| compound | symmetry | system | theory | remark | result | experimental value |
|---|---|---|---|---|---|---|
| monoclinic SnGe3 | Cm, #8 | - | GFN1-xTB (tight binding) | - | volume per atom 26.1 Å³ per atom | - |
| ε-W2C | - | - | PBE | - | density of electronic states g(E) within roughly 0.2 eV on either side of the Fermi level 0.584 states/eV per atom | - |
| monoclinic CrCoGe2 | P21, #4 | -1% uniaxial strain parallel to [001] | PBE | - | magnetic moment per atom 0.22 Bohr magnetons per atom | - |
| MoTiSe2Te2 | - | free-standing 2D crystal | r2SCAN | - | average nearest-neighbour interatomic distance 2.591 angstrom; separation of the outermost nuclei along the surface normal 3.586 angstrom; unit cell dimension a 3.544 angstrom; lattice constant b 6.134 angstrom; average Mo-site bond length (6 nearest neighbors) 2.656 angstrom | - |
| tetragonal HfAl2SrO6 | P4/mmm, #123 | - | HSE06@PBE | - | calculated electronic band gap 3.95 eV | - |
| ReVSe2S2 | - | free-standing 2D crystal, uniaxially strained in-plane by +1%, normal to a shortest lattice vector, remaining dimensions unchanged | PBEsol | doubtful | electron affinity 4.43 eV | - |
| rhombohedral AlBiO3 | R3m, #160 | - | PBEsol | - | density 8.496 g/cm^3; average nearest-neighbour interatomic distance 1.946 angstrom; unit cell dimension a 5.356 angstrom; cell length c 6.703 angstrom; average Al-site bond length (6 nearest neighbors) 1.914 angstrom | AlBiO3 (perovskite, R3c): density 8.201 g/cm³ (from unit-cell volume) |
| orthorhombic Na2GeO3 | Cmc21, #36 | (001) biaxial strain, ε = -3% | GLLB-SC | doubtful | hole eff. mass (directional harmonic avg.) 3.671 m_0 | - |